Calculated properties

## trigonal Al3PAs2(11-20) surface (P3m1, trigonal), 4.0 Å thick film
r2SCAN meta-GGA results
mean nearest-neighbour (NN) spacing: 2.339 angstrom
vertical distance between the film's topmost and bottommost nuclei: 2.485 angstrom
smallest interatomic separation: 2.284 angstrom

## rhombohedral CdSnTe3(11-20) surface (R3m, rhombohedral), 6.6 Å thick film
DFT (PBE) results
mean nearest-neighbour (NN) spacing: 2.809 angstrom
vertical distance between the film's topmost and bottommost nuclei: 4.854 angstrom
smallest interatomic separation: 2.667 angstrom

## monoclinic AuLiTe4(010) surface (P2/c, monoclinic), 13.1 Å thick film
DFT (PBEsol) results
mean nearest-neighbour (NN) spacing: 2.684 angstrom
vertical distance between the film's topmost and bottommost nuclei: 12.22 angstrom
smallest interatomic separation: 2.660 angstrom

## rhombohedral NiTiCl6 (R3, rhombohedral), two-dimensional crystal, 2 ML
rev-vdW-DF2 results
mean nearest-neighbour (NN) spacing: 2.354 angstrom
vertical height h between the lowest and highest atoms: 8.463 angstrom
mean interlayer distance: 5.748 angstrom

## hexagonal HfAl(11-20) surface (P-6m2, hexagonal), 7.7 Å thick film
DFT (PBE) results
mean nearest-neighbour (NN) spacing: 2.849 angstrom
vertical distance between the film's topmost and bottommost nuclei: 5.912 angstrom
smallest interatomic separation: 2.724 angstrom

## rhombohedral cobalt aluminide(11-20) surface (R-3m, rhombohedral), 8.1 Å thick film
DFT (PBE) results
mean nearest-neighbour (NN) spacing: 2.438 angstrom
vertical distance between the film's topmost and bottommost nuclei: 6.936 angstrom
smallest interatomic separation: 2.351 angstrom

## SrLa, thin film exposing the (11-20) face, about 12 Å thick, with sodium in place of the outermost strontium
DFT (PBEsol) results
mean nearest-neighbour (NN) spacing: 3.436 angstrom
vertical height h between the lowest and highest atoms: 10.13 angstrom
distance from a substituent to the closest unsubstituted atom of the slab: 3.779 angstrom

## orthorhombic Zr2TiSnN4Cl4 (Fmm2, orthorhombic), two-dimensional crystal, 2 ML
PBE+D3(BJ) results
mean nearest-neighbour (NN) spacing: 2.202 angstrom
vertical height h between the lowest and highest atoms: 13.62 angstrom
mean interlayer distance: 8.046 angstrom